Calculated properties

Be2LiNaSb2 [P4mm] | PBEsol | V/N 19.8 Å³/atom